formula  space group  method  remark  energy relative to the composition-weighted average of AgAlS2 and AgAlSe2 in their I-42d forms [meV atom⁻¹]
Ag2Al2SeS3  C2  WC  doubtful: it includes the strain energy of another functional's geometry  2.917